B3N2P (Imm2) was studied in PET-OMat-S (machine-learned potential), where its heat of formation equals -0.56 eV atom⁻¹.
KSrBr₃ (P4/mbm) (on the lattice of KSrCl3) was studied in PBE (remark: doubtful), where its hole effective mass mh* harmonically averaged over directions equals 1.150 m0.
HfGe₃O₈ (C2/m) was studied in rev-vdW-DF2, where its hole effective mass mh* harmonically averaged over directions equals 1.581 m0.
W₃TiSe₆Te₂ (Pmm2) was studied in PBE+D3(BJ), where its calculated bandgap energy equals 0.00 eV.